Formula  Symmetry  Case  Method  Remark  Result
Hf on Mo's site beside O on S's site in free-standing monolayer 2H-MoS2  -  -  dielectric-dependent range-separated hybrid r2SCAN  such values missed their lab check  (-/2-) defect level above the top of the valence band 2.24 eV; (-/2-) defect level below the bottom of the conduction band 0.51 eV; (-1/-2) charge transition level relative to the vacuum level -4.42 eV
ordered Sc0.125Al0.875N  Cm  bismuth-on-scandium substitution, ordered alloy  G0W0 from r2SCAN + r2SCAN relaxation energies  spin-orbit coupling matters here, and is left out; a charge may not be stable; the host's gap may be too narrow; not converged with the cell's size; not checked against measurements  (-/2-) defect level above the top of the valence band 5.43 eV